Computed values

Task: estimate the r2SCAN result for B substituting for C in Si3C (C2/m) (12.5% B).
Answer: lattice parameter a 11.72 Å, b lattice parameter 3.398 Å, c-axis length 6.138 Å, mean distance between the dopant and the closest atom 1.706 Å and change in average atomic volume 0.193 %

Q: What does PBE give for the (100) surface of Ag3Sb (Pmmn) (12.0 Å film) (remark: doubtful: it includes the strain energy of another functional's geometry)?
A: The surface energy γ is 0.42 J/m2.

Q: What does PBE give for clinopyroxene MgGeO3 (C2/c, No. 15)?
A: The formation energy from the elements is -2.15 eV per atom.
Experiment gives MgGeO3 (phase not stated) a formation enthalpy of -1208.3 kJ/mol (298 K).

Q: What does LDA give for phosphorus substituting for selenium in ordered Hf0.5Zr0.5S1.5Se0.5 (P3m1, No. 156) (1 in 4) (remark: doubtful: it includes the strain energy of another functional's geometry)?
A: The ΔE_sub is 2.01 eV.

Task: estimate the PBE result for the ordered Cs0.8Rb0.2F(010) surface (C2/m, No. 12) (4.3 Å film).
Answer: surface energy γ 0.19 J/m2

Task: estimate the PET-OMat-S (machine-learned potential) result for CdSn2Cl6 (P-31m, No. 162).
Answer: formation energy from the elements -1.18 eV per atom

Task: estimate the SevenNet-l3i5+D3(BJ) (machine-learned potential) result for ordered Zr0.5Ti0.5O2 (P21, No. 4).
Answer: mean atomic volume 10.8 Å3/atom

Q: What does r2SCAN+D3(BJ) give for the LiAg2Cd(110) surface (Fm-3m, No. 225) (7.0 Å film)?
A: The work function is 3.97 eV.